DFT results

We ran PET-MAD-S 1.6 (machine-learned potential) on monoclinic ZnPd [C2/m, #12] (remark: without LO-TO splitting) and found that its top zone-centre optical mode is 222 1/cm.
When Ir2PdGa3 [P4/mmm] is calculated with MACE-MPA-0 (machine-learned potential), the mean atomic volume is 14 A^3/atom.
When trigonal Zn2NaCsSb2 [P-3m1, #164] is calculated with sX-LDA, the calculated band gap is 0.9 eV.
We ran DFT (r2SCAN) on orthorhombic Sn8AgNi [C222, #21] and found that its DOS within ~0.2 eV of EF is 0.396 states/eV per atom, its Voigt–Reuss–Hill shear modulus is 23.65 GPa, its VRH Young's modulus is 62.36 GPa, its ν_VRH is 0.319, its longitudinal sound velocity vl (polycrystalline) is 3.410 km s⁻¹ and its transverse acoustic velocity vT in polycrystalline form is 1.759 km s⁻¹.
We ran hybrid DFT (HSE06) on triclinic AlScZnSe3Te [P1, #1] (at the lattice parameters of ZnGaAlSe3Te) and found that its calculated lowest direct bandgap is 2.699 eV.
We ran DFT-PBEsol on trigonal Zr2NbSiC4 [P3m1, #156] and found that its mean atomic volume is 14 A^3/atom.
When Ga2Te5 [I4/m] (-2.4% uniaxial strain along [001]) is calculated with DFT (r2SCAN), the mean transverse normal strain is 0.686 %.
When SrMgAl2Ge2 [P-3m1] is calculated with PBEsol+SOC, the DOS within ~0.2 eV of EF is 0.296 states/eV per atom.